As measured, TaC (Fm-3m) has a Poisson's ratio of 0.24 (298 K). Calculations on WC-type tantalum monocarbide with DFT-PBEsol yield a c$_{13}$ of 149.8 GPa, a c$_{33}$ of 786.0 GPa, a c$_{44}$ of 86.88 GPa, a Poisson's ratio (Hill) of 0.296, a polycrystalline longitudinal sound velocity of 5.988 km s⁻¹ and a v$_t$ (polycrystal) of 3.222 km s⁻¹.